We ran rev-vdW-DF2 on a P-on-S substitution in trigonal PdSeS [#156] (1/9 substitution) and found that its substitution energy is 0.33 eV. We ran PBEsol on a Ga-on-Pt substitution (next to 8 Fe and 4 Pt) in orthorhombic Pt₃Fe₅ [#65] (1/12 substitution) and found that its substitution energy is -0.44 eV.